First-principles data

Task: estimate the r2SCAN meta-GGA result for KRh(SO4)2 [C2/m, #12].
Answer: electron effective mass along b 0.75 m0 and electron effective mass along a direction 5° from [100] 11 m0

Task: estimate the r2SCAN meta-GGA result for KEr(SeO4)2 [P-3, #147].
Answer: me* in the ab plane 0.58 m0 and electron effective mass along the c axis 0.67 m0

Task: estimate the r²SCAN+rVV10 result for C32H24Cl2Cu2N4O6 [P-1, #2].
Answer: conduction-band effective mass at 4° from [10−1] 32 m0

Task: estimate the r²SCAN+rVV10 result for Re2OCl8 [C2/m, #12].
Answer: electron effective mass along the c axis 1.7 m0, electron effective mass perpendicular to the bc plane 31 m0 and electron effective mass along b 48 m0

Q: What does r²SCAN+U give for InUI6 [R-3, #148]?
A: The me* in the ab plane is 1.2 m0 and the electron effective mass along the c axis is 1.1 m0.

Q: What does r2SCAN meta-GGA give for VO(PO4) [P42/mbc]?
A: The me* in the ab plane is 4.0 m0 and the electron effective mass along the c axis is 3.7 m0.

Q: What does r²SCAN+U give for Rb7Fe2O8 [P21/c, #14]?
A: The electron effective mass along b is 13 m0 and the me* along a is 18 m0.

Task: estimate the r2SCAN meta-GGA result for Fr2(NH3)H2 [Cm].
Answer: electron effective mass along b 0.72 m0, electron effective mass at 2° from the normal to the ab plane 0.98 m0 and electron effective mass along a direction 2° from [100] 1.6 m0

Q: What does r²SCAN+rVV10 give for Cs2KYCl6 [P21/c, #14]?
A: The electron effective mass at 4° from the normal to the ab plane is 2.0 m0, the electron effective mass along b is 3.3 m0 and the electron effective mass along a direction 4° from [100] is 3.6 m0.

Task: estimate the r2SCAN meta-GGA result for BaRu(AsO4)2 [P-3].
Answer: me* in the ab plane 4.7 m0 and electron effective mass along the c axis 31 m0

Q: What does r²SCAN+rVV10 give for C34H32N2S2 [P-1, #2]?
A: The effective mass of electrons in the [01−1] direction is 0.43 m0.

Task: estimate the r²SCAN+rVV10 result for Rb3Al2As3 [P21/m].
Answer: electron effective mass along b 0.27 m0, electron effective mass along a direction 8° from [001] 0.29 m0 and effective mass of conduction electrons along a direction inclined 8° to the reciprocal lattice vector a* 0.58 m0

Q: What does r²SCAN+U give for Fe4GeO8 [C2/m]?
A: The electron effective mass along a direction 7° from [100] is 11 m0, the electron effective mass along b is 15 m0 and the electron effective mass at 7° from the normal to the ab plane is 17 m0.

Task: estimate the r2SCAN meta-GGA result for Li3ClF2 [Immm, #71].
Answer: electron effective mass along b 0.54 m0, electron effective mass along the c axis 0.73 m0 and me* along a 0.87 m0

Task: estimate the r2SCAN meta-GGA result for Ba4HfN4 [P-1, #2].
Answer: effective mass of conduction electrons along a direction inclined 29° to the reciprocal lattice vector a* 0.51 m0, effective mass of electrons at an angle of 16° to the crystallographic b axis 0.71 m0 and conduction-band effective mass at 11° from [1−11] 4.0 m0

Task: estimate the r²SCAN+rVV10 result for Cs2VSe3 [Cmcm, #63].
Answer: electron effective mass along the c axis 1.1 m0, electron effective mass along b 4.6 m0 and me* along a 6.1 m0